{"formula": "Ag₂TeCl₆", "sg": "R3̄, no. 148", "case": "(112̄0) biaxial strain, ε = +0.5%", "xc": "HSE06+D3(BJ)", "calculated direct gap E_g,dir [eV]": 3.592}